DFT results

crystal, symmetry, case, theory, remark, result
wurtzite AlN co-doped with Ga (8.33% of cation sites) and Lu (8.33% of cation sites), -, "zero external stress, random alloy modelled by one Al40Ga4Lu4N48 SQS, no domain walls", r²SCAN+rVV10, this method missed its lab check, "d33 piezoelectric coefficient 6.3 pm/V; d31 piezoelectric coefficient -2.6 pm/V; d15 piezoelectric coefficient -3.1 pm/V; effective d33,f of a film clamped by its substrate, along c 4.56 pm/V"
cobalt (Co), Fm-3m, "O interstitial, 108-atom host supercell", r2SCAN, -, O Bader charge -1.16 e; nearest O–Co separation 1.93 Å; CN(O) 6; Ω_rel 9.8 Å3; mean diagonal elastic dipole component (P_11 + P_22 + P_33)/3 12.8 eV
FeSi-type cobalt monosilicide, -, Sb-for-Si substitution, r2SCAN, a doubtful electronic state; not checked against measurements, "Ω_rel 9.7 Å3; slope of the defect formation energy versus biaxial strain in the (001) plane (tensile positive) -184 meV/%; ∂E_form/∂ε for [100] uniaxial loading with free lateral relaxation, tensile strain positive -67 meV/%"
MoOCl3* + Al* → MoOCl2* + AlCl* step on the (110) surface of Mo, -, -, r²SCAN+rVV10//rev-vdW-DF2, this method puts whole depositions too far uphill, reaction energy at infinite separation of the adsorbed species 0.06 eV
"SiGe:Al (F-43m, N_Al = 8.7×10²⁰ cm⁻³, 3.7% of Ge sites)", -, "ordered alloy phase, periodic dopants in the neutral charge state, undoped r2SCAN lattice vectors, spin-orbit effects omitted", LAK on r²SCAN geometries, not checked against measurements, "change in VBM energy due to doping, with the host atom cores as reference 0.128 eV; Bloch spectral weight of the VB edge 94 %; Al share of the VB edge 3.1 %; CBM energy of the doped crystal relative to the pristine CBM, after alignment at the host cores 0.063 eV; fraction of spectral weight preserved at the conduction band edge 99 %; aluminum character of the conduction band edge 1.0 %"
parallel-stacked bilayer BN (Ab Bc registry), -, "vertical pressure P_z = 0.5 GPa, site labels in bottom-up order, uppercase anions", r²SCAN+rVV10, not checked against measurements, interlayer spacing d (between the facing atomic planes) 3.247 Å; electrostatic potential difference (vacuum above minus vacuum below) 129.3 mV; interlayer shear frequency ω_S in the rigid-layer model 38.7 1/cm; rigid-layer LBM frequency 95.3 1/cm; mean on-site electrostatic potential of the top layer with respect to that of the bottom layer 126.1 mV; 2D electron density lost by the bottom layer to the top layer -3.41 ×10¹² cm⁻²
Ru(0001) surface with a 1/4 ML p(2×2) oxygen adlayer in hcp hollow sites, -, "N atom (bonded to N) of intact adsorbed N2, surface concentration Γ = 0.99 nm⁻²", r²SCAN ΔSCF on r²SCAN+rVV10 geometries, -, "N 1s binding energy (referenced to the Fermi level, calibrated to one measured line) 398.81 eV"
F-covered bixbyite In2O3(111) with 3.4 F atoms per nm², -, "ligand transfer F* + Sn(acac)2 → acac* + SnF(acac), which hands acac to a top In atom (originally bonded to 3 O and 3 F), 1.78 nm² supercell", rev-vdW-DF2//r²SCAN+rVV10, r2SCAN+rVV10 missed its lab check on barriers; a higher saddle may lie on the way; a lower path may exist; the barrier may be largely the molecule's release from another site, "activation energy E_a, referenced to the adsorbed state 0.88 eV; transition state energy with respect to the separated reactants -0.21 eV; reverse barrier from the adsorbed products 1.18 eV"
outward diffusion of H at the Rh(111) surface, -, "the most weakly bound atom of an adsorbed layer of 10.6 H atoms/nm² (6 per cell), with the others left on the surface, from its most stable site 2.15 to 4.3 Å deep to that up to 2.15 Å deep, no tunneling", r²SCAN+rVV10 + harmonic transition-state theory on rescaled rev-vdW-DF2 geometries and vibrations, not checked against measurements; the slab may have a lower magnetic state, log10 k (k in s⁻¹) at 200 °C 7.3; log10 k (k in s⁻¹) at 300 °C 8.3; log10 k (k in s⁻¹) at 400 °C 8.9
H interstitial close to the Ge(001)/GeO2 interface, -, "1.7 Å inside a-GeO2 from interface 1, coordinated by 1 O (q = +1) or 1 H (q = -1)", HSE06, one site in one model; shallow levels aren't counted; its rebonding leaves an atom further out short of a bond; the defect moves or rebonds away from this site; its depth differs with its charge, charge state of lowest formation energy with E_F at the germanium valence band edge 1 e; stable charge state at the Ge CBM -1 e
wurtzite Al0.75Sc0.25N containing 16.7 at.% gallium relative to total cations, -, "stress-free, Al28Sc12Ga8N48 SQS supercell, one configuration", LDA, -, stiffened longitudinal acoustic velocity along c 8.61 km s⁻¹
the gas-phase reaction V(OtBu)4 + NH3 → V(NH2)(OtBu)3 + tBuOH, -, -, PBE0-D3(BJ), not checked against measurements; the barrier from the reactants' complex may be much higher, "one-step enthalpic barrier at 298 K, measured from the isolated reactants 76.8 kJ/mol; activation entropy at 298 K and 1 bar for a single step, relative to separated reactants -159 J/(mol K)"
the reaction H2O* + O* → 2 OH* on N/Ti-terminated TiN(100), -, -, harmonic transition-state theory on r²SCAN+rVV10//rev-vdW-DF2, the same calculation in rev-vdW-DF2 missed its lab check on barriers, "log10 k_b (s⁻¹ per site, unit coverages) at 300 °C 5.9"
zinc blende Al0.75Sc0.25N with O on 12.5% of the anion sites and compensating vacancies on 4.17% of the cation sites, -, "stress-free, Al34Sc12N42O6 SQS supercell, one configuration", r²SCAN+rVV10, -, effective coordination number of oxygen 2.8; mean interatomic distance from O to its bonded neighbors 1.862 Å
gaseous RuCl2(CO)3⁻, -, "doublet, anion of: tricarbonyldichlororuthenium", ωB97X-D3(BJ), -, ∠(C–Ru–Cl)_max 165 degrees; Cl–Ru–Cl angle 91 degrees
β-Si3N4(0001) with surface group densities of 6.0 nm⁻² (OH) and 6.0 nm⁻² (NH), -, "H2 adsorbed on a full inhibitor layer of (dimethylamino)trimethylsilane (bound by SiMe3(NMe2) + H* → SiC3H9* + C2H7N; 2.0 per nm²), 1.50 nm² periodic slab, gas held at 10 Pa", transition-state theory on rev-vdW-DF2//r²SCAN+rVV10, r2SCAN+rVV10 missed its lab check on layers' densities and losses; the slab has a lower form, "common logarithm of the fraction of sites occupied by the intact molecule at equilibrium at 250 °C, disregarding reactions -7.0"
"Si(100)-(2×1), with one H on each dimer atom", -, "reaction Si-H* + SiMe3(NC4H8) → Si-SiMe3* + pyrrolidine (ligand exchange on a hydrogen-ended surface), 1.18 nm² cell", HSE06-D3(BJ)//r²SCAN+rVV10, not checked against measurements, "pre-reaction adsorption energy, negative when bound -0.65 eV; reaction energy with both reactants and products at infinite separation -0.09 eV; energy change from separated reactants to products still adsorbed on the surface -0.51 eV; energy of desorption of the gaseous product 0.43 eV"
the reaction 13/2 [Al(N(CH3)2)3]2(g) + 12 Ti(CH3)Cl3(g) → Ti3Al(s) + 12 Al(N(CH3)2)2(CH3)(g) + 9 TiCl4(g) + 15/2 HN(CH3)2(g) + 15/2 CH3NCH2(g), -, -, RPBE//rev-vdW-DF2, "this method missed its lab check, putting depositions too far uphill", "reaction energy (electronic) 12.72 eV; thermodynamic driving force as ΔG of reaction at 200 °C, each gas at 1 bar -3.51 eV; thermodynamic driving force as ΔG of reaction at 300 °C, each gas at 1 bar -6.69 eV; thermodynamic driving force as ΔG of reaction at 400 °C, each gas at 1 bar -9.84 eV"
the gas-phase dissociation FeS2⁻ → FeS⁻ + S, -, -, ωB97M-V//ωB97X-D3(BJ), "not checked against measurements; unsure, as CCSD(T) disagrees; a ground state's spin is unsure", fragmentation energy at 0 K 4.51 eV
Dy-substituted polar orthorhombic HfO2 with Dy on 18.8% of cation sites and 4.69% of the O sites vacant to compensate it, -, "stress-free, Hf26Dy6O61 SQS supercell, one configuration", r²SCAN+rVV10, not checked against measurements; the polar phase is strongly distorted, "Hill bulk modulus, B_H 216 GPa; Hill average of the shear modulus, μ_H 93 GPa"
polar orthorhombic (Pca21) ZrO2 with Ba on 9.38% of the cation sites and compensating vacancies on 4.69% of the O sites, -, "stress-free, one quasi-random Zr29Ba3O61 cell, single domain, axis 1 the long one and 3 along the polarization as counted from fluorite", PBEsol, not checked against measurements; the polar phase is strongly distorted, e33 piezoelectric coefficient -0.96 C/m²; e31 piezoelectric coefficient -0.02 C/m²; e32 piezoelectric coefficient -1.07 C/m²; e15 piezoelectric coefficient 0.27 C/m²; e24 piezoelectric coefficient 0.45 C/m²
amorphous InGaZnO_x (In/Ga/Zn molar ratio 4/1/1), -, "O atom (neighbours In at 2.05 Å (which has 5 O), In at 2.07 Å (5 O), In at 2.14 Å (4 O); 2.44 Å from the defect) at an O vacancy (charge 0; the missing O was bonded to 4 In; nearest metals In at 1.6 Å, In at 2.0 Å, In at 2.2 Å, In at 2.6 Å and Ga at 3.7 Å), convolved with a 1 eV broadening function, energies calibrated on the observed peak of ZnO", r²SCAN with a full core hole, not checked against measurements; a learned potential made the glass; it may ionize in a larger cell, cross section at the 1st of 4 maxima in the O K-edge NEXAFS spectrum 1.07 Mb; O K-edge absorption cross section at the 2nd of 4 peaks 0.72 Mb; O K-edge XANES peak cross-section (peak 3 of 4) 0.56 Mb; O K-edge absorption cross section at the 4th of 4 peaks 0.49 Mb
isolated neutral Cr–Pt diatomic system, -, "energies in the center-of-mass system, collision at zero impact parameter, lowest state found", scalar-relativistic LDA, not checked against measurements, r_min at 300 eV 0.855 Å; r_min at 1000 eV 0.642 Å; r_min at 3000 eV 0.4626 Å
O vacancy near the interface of a-Al2O3 on In2O3(001) in the bixbyite (Ia-3) structure, -, "1.9 Å into the amorphous Al2O3 from interface 1, total charge 0, reaction: the O vacancy + H2 → 2 H on its cations", HSE06, one path at one site in one model; not checked against measurements, "final-state energy, E_FS, with the bare neutral site and H2 in the gas phase as the energy zero -0.18 eV"
borophosphosilicate glass with three B and two P to 14 Si (modelled as Si28B6P4O75), -, "reaction Si-O + H2O → Si-OH + H-O of one molecule with one Si-O bond, at one 1.61 Å bond picked as typical, with the attacked Si bonded to 4 O, and the leaving O to 2 Si at an angle of 144° to the bond, with the molecule beside it, before it reacts", r²SCAN+rVV10, the glass is a bond-switching model; other bonds change too, Bader charge on the attacked Si atom 3.27 e; net Bader charge on the departing O -1.63 e; q_Bader(O of the molecule) -1.39 e; AIM charge on the hydrogen atom being transferred 0.67 e
"aqueous conversion of [WO2(HPO4)(OH)2(H2O)]²⁻ (distorted octahedral, singlet, ligand bound by 1 phosphoryl O, protonated at phosphoryl O) to [WO3(H2PO4)(OH)]²⁻ (trigonal bipyramidal, singlet, ligand bound by 1 phosphoryl O, protonated at phosphoryl O ×2)", -, "balanced by liquid water; ligand, in any protonation state: phosphate", r²SCAN-D4/SMD//B3LYP-D4 with no outer waters, not checked against measurements, ΔG°(25 °C) -2.3 kJ/mol
the (311) twin boundary in C54 TiSi2, -, with a the shortest axis and c the longest, r2SCAN, -, "radius of the largest empty sphere, measured to the nearest atom center 2.06 Å"
the Lu adatom on Lu-terminated C15 Al2Lu(100), -, "ideal cut, lowest-energy termination", r2SCAN, not checked against measurements; its lowest form is Lu on Al's site plus Al adatom; uses lower magnetic states in which it wasn't relaxed; this ideal face wouldn't be stable in equilibrium, Vineyard attempt frequency (along the slower of two perpendicular surface axes) 8.2 THz; magnitude of the saddle's imaginary frequency (along the slower of two perpendicular surface axes) 0.8 THz
gas-phase reaction Si(NEtMe)4 → Si(NEtMe)3 + NEtMe, -, -, PBE0-D3(BJ), -, "d(Si-N) to the leaving ligand in the reactant 1.723 Å; sum of Wiberg-Mayer bond orders to the leaving ligand 0.81; compliance-based force constant of the bond that breaks 408 N/m; q_Bader(LG), reactant (LG = leaving group) -0.79 e; vertical bond dissociation energy, electronic energy only 422 kJ/mol"
amorphous InGaZnO_x (In/Ga/Zn molar ratio 2/1/3), -, "O atom (bonded to 2 In and 1 Ga at 1.89 to 2.07 Å), quenched structure 2, no defects", r2SCAN, such values missed their lab check; a learned potential made the glass, electric quadrupole coupling constant C_Q of the O-17 nucleus 4.53 MHz; quadrupolar asymmetry 0.67
tetragonal (P42/nmc) ZrO2, -, stress-free, r2SCAN, the same calculation in r2SCAN+rVV10 missed its lab check, average low-frequency dielectric constant at constant strain 56.8; lowest eigenvalue of the clamped static dielectric tensor 18.0; intermediate principal component of the static permittivity tensor (clamped) 75.4; maximum principal value of the clamped static dielectric tensor (constant strain) 76.9
isolated neutral Mg–Ge diatomic system, -, "energies in the center-of-mass system, collision at zero impact parameter, lowest state found", scalar-relativistic LDA, not checked against measurements, r_min at 1000 eV 0.4546 Å; r_min at 3000 eV 0.3014 Å